## ordered In0.5Al0.5N (space group P3m1), +1.5% strain along [0001], no Poisson relaxation
DFT-PBEsol results
electron effective mass: 0.13 m_e

## Sr2TlTaO6 (space group C2/m)
DFT-r2SCAN results
calculated band gap: 2.59 eV

## ordered Hf0.5Zr0.5TaV2Ge2 (space group I4mm)
DFT-r2SCAN results
density of states within about 0.4 eV of the Fermi level: 0.445 states/eV per atom
highest zone-centre vibration of the computed cell: 328.7 cm⁻¹
energy of mixing from HfTaV2Ge2 and ZrTaV2Ge2 in the P4mm structure: 0.297 meV/atom

## LiY2C3O9F (space group P-6m2)
DFT (LDA) results
formation energy: -2.67 eV/atom

## B4N2PAs (space group R3m), +1.6% uniaxial strain parallel to [11-20]
DFT (LDA) results
remark: doubtful: the gap is so narrow that the bands may be crossed or inverted
calculated band gap: 0.02 eV

## Mg2Cd5STe6 (space group R3m)
B3LYP+SOC results
calculated smallest direct gap: 1.114 eV

## Co7Al (space group Fm-3m), +0.75% uniaxial strain parallel to [001]
MEAM (force field) results
energy relative to the unstrained cell: 0.237 meV/atom
uniaxial stress, positive in tension: 0.861 GPa

## ordered Mg0.75Hg0.25Te (space group Pm), fixed Cd3HgTe4 cell
GW (G0W0 from PBEsol) results
calculated band gap: 1.79 eV

## CaNi4SiP2 (space group P4/mmm)
DFT-HSE06 results
formation energy: -0.69 eV/atom

## Ta3Nb4 (space group I4/mmm)
HISS+SOC results
volume: 18.0 Å³/atom

## HfZr2SiO8 (space group I-42m)
CAM-B3LYP results
calculated smallest direct gap: 9.508 eV

## Ru2PtIn (space group I4/mmm)
PET-MAD-S 1.6 (machine-learned potential) results
lowest optical phonon at the zone centre (negative if imaginary): 66.01 cm⁻¹